According to PBE+U, Ba2YFe4O8 (Cmmm) has a heat of formation of -2.33 eV per atom.

According to DFT (r2SCAN), NiSi2 (nickel disilicide) (I4/mmm) has a heat of formation of 0.11 eV per atom. As measured, NiSi2 (Fm-3m) has a formation enthalpy of -87 kJ/mol.

At the PET-OMAD-S (machine-learned potential) level, Ga4PSb3 (Amm2) shows a heat of formation of -0.15 eV per atom.

At the MACE-MPA-0 (machine-learned potential) level, GaYN2 (P3m1) shows a heat of formation of -0.89 eV per atom.

According to DFT (r2SCAN), HfZrTi2O8 (P2) has a heat of formation of -3.51 eV per atom.

At the DFT (LDA) level, Sn5Ge2Si5 (P3m1) shows a heat of formation of 0.16 eV per atom.

According to DFT (PBEsol), Sc5GaN6 (P2/m) has a heat of formation of -1.75 eV per atom.

At the WC level, HgMnSSe (P3m1) (remark: not the ground state) shows a heat of formation of -0.32 eV per atom.

At the DFT (PBE) level, YCd4PO4 (P4/mmm) shows a heat of formation of -1.23 eV per atom.

According to DFT (PBE), Sc3TiN4 (Pm-3m) has a heat of formation of -1.86 eV per atom.

At the SevenNet-0 (machine-learned potential) level, Ni2AuInBi (P3m1) shows a heat of formation of -0.04 eV per atom.

According to DFT (PBEsol), Pb3SiGe4 (P3m1) (remark: doubtful: it includes the strain energy of another functional's geometry) has a heat of formation of 0.24 eV per atom.